Simulation summary

According to r²SCAN + Boltzmann transport with a constant mean free path, ZrAu4 [Pnma] (r2SCAN structure, axes b < a < c) (remark: this method missed its lab check) has an apparent carrier density 1/(e·abs(⟨R_H⟩)) at 295 K of 3.25 ×10²² cm⁻³ and a Hall mobility at 295 K normalized to a 1 nm mean free path of 0.918 cm²/(V s).

At the LAK + Boltzmann transport with a constant mean free path level, HfSn [P213] (r2SCAN structure) (remark: the same calculation in r2SCAN missed its lab check; the lattice has imaginary phonons at 295 K in one or more functionals) shows an apparent carrier density 1/(e·abs(⟨R_H⟩)) at 295 K of 4.11 ×10²² cm⁻³ and a Hall mobility at 295 K normalized to a 1 nm mean free path of 0.998 cm²/(V s).

According to PBEsol + Boltzmann transport with a constant mean free path, tetragonal calcium disilicide (r2SCAN structure) (remark: the same calculation in r2SCAN missed its lab check) has an apparent carrier density 1/(e·abs(⟨R_H⟩)) at 295 K of 6.33 ×10²² cm⁻³ and a Hall mobility at 295 K normalized to a 1 nm mean free path of 0.467 cm²/(V s).

According to r²SCAN with spin–orbit coupling + Boltzmann transport with a constant mean free path, Pd5TlAs [P4/mmm] (r2SCAN structure) (remark: the same calculation in r2SCAN missed its lab check) has an apparent carrier density 1/(e·abs(⟨R_H⟩)) at 295 K of 2.74 ×10²² cm⁻³ and a Hall mobility at 295 K normalized to a 1 nm mean free path of 0.672 cm²/(V s).

At the r²SCAN + Boltzmann transport with a constant mean free path level, LaIr2Ge2 [P4/nmm] (r2SCAN structure) (remark: this method missed its lab check; so anisotropic that a polycrystal's value can lie far from the mean) shows an apparent carrier density 1/(e·abs(⟨R_H⟩)) at 295 K of 1.83 ×10²² cm⁻³ and a Hall mobility at 295 K normalized to a 1 nm mean free path of 2.13 cm²/(V s).

At the r²SCAN with spin–orbit coupling + Boltzmann transport with a constant mean free path level, Li3Ga2 [R-3m] (r2SCAN structure) (remark: the same calculation in r2SCAN missed its lab check) shows an apparent carrier density 1/(e·abs(⟨R_H⟩)) at 295 K of 1.96 ×10²² cm⁻³ and a Hall mobility at 295 K normalized to a 1 nm mean free path of 2.04 cm²/(V s).

According to PBEsol + Boltzmann transport with a constant mean free path, Hf3Cu4Si2 [P-62m] (r2SCAN structure) (remark: the same calculation in r2SCAN missed its lab check; the mean Hall coefficient's sign depends on the scattering that is assumed) has an apparent carrier density 1/(e·abs(⟨R_H⟩)) at 295 K of 2.11 ×10²² cm⁻³ and a Hall mobility at 295 K normalized to a 1 nm mean free path of 1.07 cm²/(V s).

At the r²SCAN with spin–orbit coupling + Boltzmann transport with a constant mean free path level, C40 niobium digermanide (r2SCAN structure) (remark: the same calculation in r2SCAN missed its lab check) shows an apparent carrier density 1/(e·abs(⟨R_H⟩)) at 295 K of 2.41 ×10²² cm⁻³ and a Hall mobility at 295 K normalized to a 1 nm mean free path of 1.45 cm²/(V s).